Calculated properties

Formula, Space group, Case, Theory, Remark, Result
Σ3 (112)[1-10] symmetric tilt grain boundary in rock-salt TiN, -, -, LAK + Landauer transport, the same calculation in r2SCAN missed its lab check on pure metals' clean boundaries, "area-normalized resistance 1.28 fΩ m²; 1 − T̄ (T̄ = mean electron transmission probability) 62.1 %; area-normalised Landauer conductance, G/A 0.4870 ×10¹⁵ S/m²"
amorphous Ru65B35, -, "melt-quenched, atoms at rest", LDA + Kubo-Greenwood on PBEsol geometries, the same calculation in r2SCAN missed its lab check on glasses; a learned potential made the glass, residual electrical resistivity ρ_res 118 uOhm cm
Li-Rh-Al compound LiRhAl2, "Fm-3m, no. 225", -, DFT (r2SCAN), not checked against measurements, G/A (ballistic) across (001) 0.900 ×10¹⁵ S/m²; G/A (ballistic) across (110) 0.886 ×10¹⁵ S/m²; G/A (ballistic) across (111) 0.899 ×10¹⁵ S/m²; orientation-averaged ballistic conductance per unit area 0.896 ×10¹⁵ S/m²
amorphous SiO2 with a surface OH density of 4.1 nm⁻², -, "C atom (in a molecule with no bond to the surface; bonded to H, N and C; one of 2 alike) of intact adsorbed pyridine, coverage 0.69 per nm²", r2SCAN+rVV10, "one small patch, and a learned potential made the glass; the surface is metastable, as it has a lower form", length of the C–H bond 1.08 Å; length of the C–N bond 1.34 Å; bonded C–C distance 1.39 Å; z coordinate relative to the highest non-hydrogen atom of the slab without adsorbate -0.6 Å
Al(N(CH3)2)2F* → Al(N(CH3)2)F* + N(CH3)2* on the Al-terminated RuAl(100) surface, -, -, rev-vdW-DF2, -, "stretched Al-N bond length in the TS geometry (bond breaking) 3.09 Å; imaginary frequency of the transition state (magnitude, rigid slab) 150 1/cm; net charge on the adsorbate at the saddle point (Bader partitioning) -0.54 e; zero-point vibrational energy correction to the forward reaction barrier -0.05 eV"
amorphous In-Zn-O with In:Zn = 1:1, -, "O vacancy (charge +1; the missing O was bonded to 2 In and 1 Zn; nearest metals In at 2.0 Å, Zn at 2.1 Å, In at 2.3 Å, In at 3.1 Å and Zn at 3.8 Å)", hybrid DFT (HSE06), not checked against measurements; a learned potential made the glass; it may ionize in a larger cell, "relative energy referenced to the average of the two adjacent charge states (if positive, not stable at any Fermi level) 0.61 eV"
bare (111) facet of CuO, -, "reaction Cu* + HCOOH(g) → Cu(HCOO)* + H* (on O) at a top Cu atom (originally bonded to 3 O), 1.39 nm² cell", RPBE//r2SCAN+rVV10, not checked against measurements; its electronic state is in doubt; r2SCAN+rVV10 distorts this crystal's cell, ΔE_uptake of the ligand -0.97 eV
transition state of the gas-phase reaction Ru(dmpd)2 + Si(NH2)4 → Ru(NHSi(NH2)3)(dmpd) + Hdmpd, -, "singlet path; second reactant: a molecular model of an amino group; surface modeled: silicon nitride; Hdmpd: 2,4-dimethyl-1,3-pentadiene, dmpd: 2,4-dimethylpentadienyl", ωB97X-D3(BJ), -, breaking Ru–C bond length 2.13 Å; Ru-C Mayer bond order (breaking bond) 1.84; breaking H–N bond length 1.43 Å; H-N Mayer bond order (breaking bond) 0.29; bond-forming Ru···N distance 2.08 Å; Mayer bond index for the forming Ru-N bond 0.58